DFT results

We ran PBE on BiO₆Pb₂Ta (space group #25) and found that its theoretical E_g (direct) is 1.604 eV.
When CoFe₂Pt (space group #47) is calculated with BLYP, the magnetic moment per atom is 1.82 μB per atom.
When ReO3-type O₃W (uniaxial [001] strain of -4.5%) is calculated with vdW-DF-cx (remark: doubtful), the m_h* (harmonic average over directions) is 1.652 m_e.
We ran PET-MAD-S 1.6 (machine-learned potential) on RuAl (space group P213) (on the lattice of RuSi) (remark: without LO-TO splitting) and found that its highest phonon wavenumber at q = 0 (without LO–TO splitting) is 438 cm-1.
When HfO₄Zr (space group #65) (uniaxial [001] strain of +1.6%) is calculated with PBE, the ε_∞ (isotropic average) is 4.818 and the polarization-averaged long-wavelength refractive index is 2.195.
When Heusler Co₂GeMo is calculated with r2SCAN, the magnetic moment per atom is 1.00 μB per atom.
When MnPtSb (space group #131) is calculated with r2SCAN, the lattice constant a is 4.319 angstrom, the lattice constant c is 6.602 angstrom, the calculated density is 10.03 g/cm^3 and the average nearest-neighbor distance ⟨d_NN⟩ is 2.718 angstrom. In experiments on MnPtSb (C1b, F-43m), the density is 10.38 g/cm³ (slowly cooled from 850 C, ordered).
We ran MACE-MPA-0 (machine-learned potential) on KPb₂ScSe₆ (space group #38) and found that its E_f is -0.66 eV atom⁻¹.
We ran SCAN on a sheet of SnGeSe4 (-2.4% biaxial strain in its plane) and found that its electron affinity χ is 5.40 eV.
When Fe5Ga3Al2 (space group C2/m) is calculated with MACE-MPA-0 (machine-learned potential), the isotropic shear modulus μ (Hill approximation) is 47.22 GPa and the Hill-averaged Young's modulus is 125.7 GPa.
We ran PET-MAD-S 1.6 (machine-learned potential) on Ga₃In₂PSb₄ (space group #160) and found that its isotropic shear modulus μ (Hill approximation) is 25.28 GPa, its Hill-averaged Young's modulus is 64.39 GPa, its elastic stiffness coefficient c11 is 80.32 GPa, its elastic stiffness coefficient c12 is 28.56 GPa, its elastic stiffness coefficient c13 is 27.55 GPa and its elastic stiffness coefficient c33 is 100.7 GPa.
We ran PBE on C₂CrMnO₆ (space group #148) and found that its E_f is -1.41 eV atom⁻¹.